According to PBEsol, the (010) surface of TiTaO4 in Cmmm (13.5 Å film) has a γ_surf of 0.56 J m-2.